First-principles data

InGa<sub>5</sub>AsSb<sub>5</sub> (P3m1), +2.4% uniaxial strain along [0001], other dimensions held
functional: DFT (PBEsol)
energy relative to the unstrained cell: 4.823 meV/atom
uniaxial stress, positive in tension: 2.408 GPa

Sr<sub>2</sub>CaBr<sub>6</sub> (C2/m), +0.75% uniaxial strain along [001]
functional: r2SCAN0
computed smallest direct gap: 6.512 eV